First-principles data

| compound | system | theory | remark | result |
|---|---|---|---|---|
| low quartz (SiO₂) | interstitial oxygen (Oᵢ), charge +1, spin 1/2, about C1 symmetry, nucleus: O with 1 O at 1.31 Å and 1 Si at 1.77 Å, part of the defect, 1.31 Å from the atom with the most spin | DFT-HSE06 | - | ¹⁷O hyperfine coupling (Axx + Ayy + Azz)/3 -44.8 MHz; ¹⁷O anisotropic HFCC A_aniso (A∥ = A_iso + 2A_aniso) -85.9 MHz; ¹⁷O CQ -13.5 MHz; asymmetry of the EFG tensor 0.83; Voronoi atomic spin population ρ 0.472 electrons; net s-electron spin within the atom's projector augmented-wave sphere 0.008 electrons |
| corundum (Al₂O₃) | phosphorus replacing aluminum (P_Al), charge -3, spin 1/2, about C1 symmetry, nucleus: O with 4 Al at 1.79 to 2.02 Å, 2.78 Å from the atom with the most spin | r2SCAN on HSE06 geometries | this charge is never the stable one; in a test radical the isotropic part was over 25% off the all-electron value | ¹⁷O hyperfine coupling (Axx + Ayy + Azz)/3 -26.9 MHz; ¹⁷O anisotropic HFCC A_aniso (A∥ = A_iso + 2A_aniso) -5.20 MHz |
| monoclinic HfO₂ | interstitial oxygen (Oᵢ), charge -1, spin 1/2, about C1 symmetry, nucleus: O with 3 Hf at 2.04 to 2.14 Å, 2.51 Å from the atom with the most spin | PBEsol on HSE06 geometries | this charge is never the stable one | ¹⁷O hyperfine coupling (Axx + Ayy + Azz)/3 -6.80 MHz; ¹⁷O anisotropic HFCC A_aniso (A∥ = A_iso + 2A_aniso) -7.45 MHz; ¹⁷O CQ 0.69 MHz; Voronoi atomic spin population ρ 0.045 electrons |